Q: What does PET-OMat, harmonic, on a structure that the potential relaxed and DFT didn't give for TaVGe2 [Pbam]?
A: The wavenumber of the lowest-lying q = 0 optical phonon computed with an ML potential (negative for an unstable mode) is 48 cm⁻¹, the highest zone-centre mode wavenumber from an ML force field neglecting LO/TO splitting is 344 cm⁻¹, the MLIP-predicted frequency of the softest cell-doubling mode (negative for an unstable mode) is 41 cm⁻¹, the largest imaginary phonon frequency from a machine-learning potential (given as negative, 0 if none) is 0 cm⁻¹, the MLIP maximum phonon frequency is 345 cm⁻¹ and the MLIP-predicted mean phonon wavenumber is 181 cm⁻¹.

Task: estimate the r²SCAN result for ScAlSiO5 [P21/c].
Answer: volumetric mass density 3.30 g/cm³, energy above the lowest-energy combination of other phases 162 meV atom⁻¹ and cohesive energy per atom 6.55 eV atom⁻¹

Q: What does r²SCAN give for NbV5In2 [P-4m2]?
A: The bulk modulus K is 117 GPa.

Q: What does r²SCAN give for TiO(SO3) [P21/c]?
A: The formation energy per atom is -2.2 eV atom⁻¹.